DFT results

At the HSE06//r2SCAN+rVV10 level, the reaction HF(g) → HF(surface, split or whole) on (101)-oriented anatase-phase TiO2 with HF adsorbed on its previously bare surface at an areal density of 3.4 nm⁻² (1.16 nm² surface cell) (remark: not checked against measurements; a rebuilt layer, which a real surface needn't reach) shows an average ΔE of reaction over the coverage range from zero to the present coverage of -1.13 eV and a coverage-averaged reaction energy, 2.6 nm⁻² → this coverage of -1.10 eV.
At the r2SCAN+rVV10 level, the reaction Cl(g) → Cl(surface) on initially unpassivated aluminum (111) surface with chlorine adsorbed to an areal density of 3.6 atoms/nm² (0.83 nm² surface cell) (remark: this method missed its lab check; a rebuilt layer, which a real surface needn't reach) shows an average ΔE of reaction over the coverage range from zero to the present coverage of -3.50 eV.